DFT results

RbNa2P (Pmmn) | DFT-PBEsol | lowest optical phonon at the zone centre (negative if imaginary): 48.05 cm⁻¹
CdCoS2 (P-4m2) | r²SCAN+rVV10 (remark: not the ground state) | energy of formation: -0.35 eV per atom
ordered Cs0.4Na0.6H (C2/m) | DFT-r2SCAN | volume: 20.6 Å³ per atom
ScNbMoGa (P4mm) | optB88-vdW | lowest optical phonon at the zone centre (negative if imaginary): 118.1 cm⁻¹
ordered In0.5Al0.5P0.5As0.5 (Pmm2) | DFT-PBEsol | energy of formation: -0.34 eV per atom
Nb3VSn2 (Amm2) | PET-OMat-S (machine-learned potential) | energy of formation: -0.10 eV per atom
Na2AcYTe2S2 (P2/m) | DFT-r2SCAN | highest zone-centre vibration of the computed cell: 232.7 cm⁻¹
PdAuAgIn (I-4m2) | MS2 | density of states within about 0.2 eV of the Fermi level: 0.376 states/eV per atom | mean Fermi velocity: 9.587 10⁵ m/s
CsHgBrCl2 (P21/m) | DFT-r2SCAN | density: 3.840 g/cm³ | mean distance to the nearest neighbour: 2.701 Å | lattice constant a: 7.954 Å | lattice constant b: 6.051 Å | lattice constant c: 9.475 Å | β of the conventional cell: 113.3 °
Ba2Mg2As2O (I4/mmm) | r²SCAN0 | calculated smallest direct gap: 1.948 eV
MgZn2S2Te (P3m1) | PET-MAD-S 1.6+D3(BJ) (machine-learned potential) (remark: without LO-TO splitting) | top optical phonon: 358 cm⁻¹
Zr2SbS (R3m), in the unit cell of Ti2SbS | DFT-HSE06 | calculated band gap: 0.00 eV
LiCdIrH6 (F-43m) | N12 (remark: without LO-TO splitting) | top optical phonon: 2126 cm⁻¹
Hf4NiAl (I422) | DFT (LDA) | volume: 17.8 Å³ per atom
MgIn2SnAs4 (I-42m), under an applied pressure of 2 GPa | DFT-PBEsol | lowest optical phonon at the zone centre (negative if imaginary): 46.97 cm⁻¹
tungsten trifluoride (C2/m), +2.4% biaxial (001) strain at constant perpendicular cell length | r²SCAN+rVV10 | mean distance to the nearest neighbour: 2.065 Å | shortest distance from W to its first shell of neighbours: 2.064 Å | longest distance from W to its first shell of neighbours: 2.067 Å